Simulation summary

We ran HSE06 ΔSCF on r²SCAN+rVV10 geometries on a surface N atom (bonded to 4 Si; 1.9 Å below the surface's top heavy atom; one of 3 alike) of bare β-Si3N4(10-10) (remark: its lab check passed, but had no case like this) and found that its binding energy E_b of the nitrogen 1s level with respect to the vacuum level on a scale anchored to one measured peak is 404.24 eV.
When an N atom (in Cl4H2NSi2; bonded to 2 H and Si; accepting an H bond from O, donating an H bond to O) of the adsorbed product of the step O-Si(SiCl3)Cl2* + NH3 → O-Si(SiCl3)Cl(NH2)* + HCl (earlier: Si2Cl6 binds at O-H and loses Cl as HCl; SiCl3 = trichlorosilyl) on SiO2(101) (α-cristobalite, single SiOH: 4.9 nm⁻²) (coverage 0.61 per nm²) is calculated with PBEsol ΔSCF on r²SCAN+rVV10 geometries (remark: its lab check passed, but had no case like this; the product may have lower forms), the BE(N 1s) relative to E_vac of the surface prior to adsorption (single-line experimental calibration) is 404.91 eV.